Calculated properties

γ-ZrH (space group P42/mmc) / r²SCAN / electronic density of states at the Fermi level N(E_F): 0.43 per eV per atom
InSe8Ti4 (space group R-3m) / r2SCAN+rVV10 / electronic density of states at the Fermi level N(E_F): 0.37 per eV per atom